Calculated properties

Formula, System, Theory, Remark, Quadrupole coupling eQVzz/h of ¹⁷O [MHz], Net spin on the atom (in its Voronoi cell) [electrons]
alpha-quartz silicon dioxide, "Si_i center, charge +3, spin 1/2, about C1 symmetry, nucleus: O with 2 Si at 1.60 to 1.62 Å, 3.28 Å from the atom with the most spin", r2SCAN on HSE06 geometries, this charge is never the stable one, -4.97, 0.018